First-principles data

When O_i in an a-Ta$_2$O$_5$ stack with TiN(001) electrodes on both sides (d = 1.9 Å from the electrode's outermost plane, interface 1, 8.6×10¹³ cm^-2) is calculated with DFT-r2SCAN (remark: one site in one model; the defect moves or rebonds away from this site; not checked against measurements), the formation energy with E$_F$ at the electrode Fermi level, relative to O$_2$ molecules is -3.39 eV. When the reaction SiH2F* → SiH2* + F* on Si-terminated tetragonal MoSi2(112) is calculated with rev-vdW-DF2, the TS F···Si distance (bond cleavage) is 1.75 Å, the magnitude of the TS imaginary frequency with the slab atoms held fixed is 63 cm^-1, the net atomic Bader charges summed over the adsorbate in the transition state is -0.23 e and the zero-point energy correction to the forward activation energy is -0.02 eV. We ran RPBE on interstitial O at the Σ9 (221)[1-10] symmetric tilt grain boundary in fluorite CoSi2 (Γ = 1/1.27 atoms/nm²) (remark: not checked against measurements) and found that its Δ(2γ_int) per solute atom in the Rice-Wang model, solute at its most stable site on either fracture surface (negative = embrittling) is -1.39 eV. When a free-standing (0001) slab, 1.88 nm thick, of tantalum nitride [P-6m2] (thickness 13 atomic layers, two Ta-terminated surfaces, T = 300 K, I ∥ [1-100]) is calculated with DFT-r2SCAN (remark: not checked against measurements; magnetic here, unlike the bulk, perhaps spuriously; functionals differ widely on its moments; another spin state competes), the ballistic Landauer conductance per unit width at μ − E$_F$ = -0.2 eV is 9.96 G₀/nm, the ballistic Landauer conductance per unit width at μ − E$_F$ = -0.1 eV is 8.05 G₀/nm, the ballistic Landauer conductance per unit width at μ − E$_F$ = +0.1 eV is 5.77 G₀/nm and the ballistic Landauer conductance per unit width at μ − E$_F$ = +0.2 eV is 5.27 G₀/nm. When the hcp Ru(0001) / 11 atomic planes of Ta-terminated WC-type TaN(0001) / hcp Ru(0001) junction (listed from the bottom up, matched at 16:13:16 surface cells, strained by up to 1.4%, each crystal's close-packed rows turned from the last one's by 14° then 14°) is calculated with r2SCAN + Landauer transport (remark: this method missed its lab check on sharp joins of pure metals; an idealized interface; tunneling, so only an order of magnitude), the RA product is 72.2 fΩ m², the R̄ is 99.2 % and the Landauer conductance per unit area is 0.01373 ×10¹⁵ S/m². We ran DFT-r2SCAN on an O atom (bonded to 2 In, 1 Ga and 1 Zn at 1.88 to 2.17 Å) in amorphous In-Ga-Zn oxide (In:Ga:Zn = 2:1:1) (defect-free, quenched sample 1) (remark: such values missed their lab check; a learned potential made the glass) and found that its ¹⁷O C_Q is -3.56 MHz and its electric-field-gradient (EFG) asymmetry η is 0.56. We ran DFT-r2SCAN on B substituting for Si at the coincidence interface of tetragonal WSi2(110) with N-terminated TiN(111) (one solute atom per 0.71 nm², matched at 4:9 surface cells, rotated by 0.2°, TiN strained by 1.2% and 0.4%) (remark: not checked against measurements; an idealized interface, with no sites tried inside the TiN) and found that its free surface segregation energy, bulk WSi$_2$ substitutional site → WSi$_2$ fracture surface (negative when surface-bound) is -1.23 eV. When a rearranged form of α-cristobalite SiO2(101) with NH2, after replacing 0.6 NH2 per nm² by Cl (cell area 1.63 nm²) is calculated with r2SCAN+rVV10 (remark: the surface is metastable, as it has a lower form), the valence-band maximum (VBM) of the upper half-slab on the absolute vacuum scale is -5.75 eV and the E$_{LUMO}$ − E$_{vac}$ for the upper half of the slab is -0.58 eV.